Simulation summary

Sc<sub>2</sub>NiCu<sub>3</sub> (R-3m) was studied in r²SCAN, where its smallest copper–copper separation d<sub>min</sub> equals 2.48 angstrom, its Ni–Cu nearest-neighbor distance equals 2.48 angstrom and its Sc–Cu nearest-neighbor distance equals 2.90 angstrom.

Within r²SCAN, La<sub>3</sub>Ga<sub>3</sub>Ge (Imm2) is found to have a Ga–Ge nearest-neighbor distance of 2.49 angstrom, a smallest gallium–gallium separation d<sub>min</sub> of 2.52 angstrom, a La–Ga nearest-neighbor distance of 3.21 angstrom and a La–Ge nearest-neighbor distance of 3.23 angstrom.